First-principles data

Compound; Symmetry; Case; Functional; Remark; Substitution energy [eV]
In4Ga4P3As5; P3m1; Si substituting for Ga (site 3 of 4), 1 in 12; SCAN+rVV10; doubtful: it includes the strain energy of another functional's geometry; 1.33
Sn3Si13; Cm; Co substituting for Si (site 5 of 13), 1 in 26; HSE06; doubtful; 2.09
ZrCu7Al5; Cm; Zn substituting for Al (next to 5 Al, 8 Cu and 1 Zr), 1 in 10; r²SCAN; -; 0.52
L12 Rh3Ti; -; Rh-site Pd, 1 in 24; r²SCAN; -; 0.10
Al2Au4ScCa; R-3m; Al-site Ga, 1 in 8; r²SCAN; -; 0.25
SnGeTe3; -; Ge-site Al in a sheet, 1 in 6; r²SCAN; -; -0.69
Al4TaTi; I-4m2; Al-site Cd (next to 8 Al and 4 Ti), 1 in 16; PET-OMAD-S (machine-learned potential); -; 0.63
BaHfS3 (barium hafnium sulfide); Cmmm; Hf-site Nb, 1 in 6; HSE06; doubtful: it includes the strain energy of another functional's geometry; 2.34
Pt3Ir3V2; P-6m2; vanadium-site Fe (site 2 of 2), 1 in 6; MS1; doubtful: it includes the strain energy of another functional's geometry; 1.50
SiO2 (silicon(IV) oxide); P6322; O-site H (site 1 of 2), 1 in 24; r²SCAN+rVV10; doubtful: it includes the strain energy of another functional's geometry; 7.14
4Hc-tantalum(IV) selenide; P63mc; Ta-site Hf (site 1 of 2), 1 in 16; vdW-DF-cx; doubtful: it includes the strain energy of another functional's geometry; -0.73
NiPtNb2; P4/mmm; Ni-site Zn, 1 in 8; r²SCAN; -; 0.09
Al2Cu2Ni; R3m; Al-site Ga (next to 6 Al and 6 Cu), 1 in 14; PET-MAD-S 1.6 (machine-learned potential); -; 0.13
SrMg2SnSi; I4mm; Sb substituting for Sn, 1 in 5; PBEsol; -; -0.23
Ti4Pd5Zn; P4/mmm; Au substituting for Pd (site 3 of 3), 1 in 20; optPBE-vdW; doubtful: it includes the strain energy of another functional's geometry; 0.45
Sc2BaTe4; Cmcm; Sc-site Zr, 1 in 8; PBEsol; doubtful: it relaxed to a cell whose proportions differ from the given one's by over 8%; 0.96